Calculated properties

Ca3Si5 [No. 189] by r2SCAN -> shear modulus μ 41.8 GPa, Young's modulus of elasticity 99.5 GPa, Poisson ratio (ν) 0.19, density ρ 2.42 g/cc, B 53.4 GPa, universal elastic anisotropy index 0.06